Computed values

free-standing HfO2 slab (parent phase: tetragonal P42/nmc, orientation: (001), cation layers: 6), indexed on a 3.6 × 3.6 × 5.2 Å cell, with 2 × (O replaced by 2 F) on each face per 25 Å² cell by r2SCAN+rVV10 (remark: not checked against measurements) -> energy of the uncleaved crystal above the bulk monoclinic phase (space group P21/c) 127.8 meV per cation
free-standing Hf0.5Zr0.5O2 slab (parent phase: tetragonal P42/nmc, orientation: (112), cation layers: 8), indexed on a 3.6 × 3.6 × 5.2 Å cell, Hf and Zr in alternate planes, with 3 NH3 taken up on each face per 37 Å² cell by one-shot HSE06 on r2SCAN+rVV10 orbitals and geometries (remark: not checked against measurements) -> energy of the uncleaved crystal above the bulk monoclinic phase (space group P21/c) 125.9 meV per cation
slab model of the orthorhombic Pbcn ZrO2 (001) surface (free-standing, 8 cation layers), indexed on a 5.0 × 5.6 × 5.2 Å cell, bare by LDA on r2SCAN+rVV10 geometries (remark: not checked against measurements) -> energy of the uncleaved crystal above the bulk monoclinic phase (space group P21/c) 198.1 meV per cation